{"formula": "Li4AlGa3O8", "sg": "P1", "xc": "HSE12", "calculated band gap [eV]": 5.99}
{"formula": "ZnCu2O4", "sg": "I41/a", "case": "+2.4% biaxial strain in (001), no Poisson relaxation", "xc": "LDA", "calculated band gap [eV]": 0.49}
{"formula": "MnC18N5H16O4", "sg": "P-1", "case": "uniaxial strain ε = +3% along [001]", "xc": "mBEEF", "net magnetic moment [μB per atom]": 0.09}
{"formula": "Ca2ScFe3O8", "sg": "Cm", "xc": "PBEsol", "remark": "doubtful", "formation energy [eV per atom]": -2.18}